First-principles data

Task: estimate the LDA result for Cd2Sn2AsP3 in C2 (remark: doubtful: it includes the strain energy of another functional's geometry).
Answer: CdSnP2–CdSnAs2 mixing energy (I-42d endmembers as reference) 2.165 meV per atom